First-principles data

- Zr3SnO8 (space group Immm): DFT (LDA) ΔH_mix relative to SnO2 (P42/mnm) and ZrO2 (P42/mnm) 21.78 meV atom⁻¹